Compound; Symmetry; Functional; Result
triclinic ordered Mg0.75Zn0.25Se0.75Te0.25; P1, no. 1; LDA; "ρ_calc 4.011 g cm⁻³; average nearest-neighbor distance 2.503 angstrom; a 7.993 angstrom; b 8.017 angstrom; unit-cell parameter c 8.392 angstrom; mean bond length at the Zn site for 4-fold coordination 2.499 angstrom"
tetragonal La4Ru2MnFeSi4; I-42m, no. 121; GGA-PBE; "ρ_calc 6.442 g cm⁻³; average nearest-neighbor distance 2.624 angstrom; a 5.890 angstrom; unit-cell parameter c 14.58 angstrom; mean bond length at the Fe site for 4-fold coordination 2.360 angstrom; mean bond length at the Mn site for 4-fold coordination 2.472 angstrom"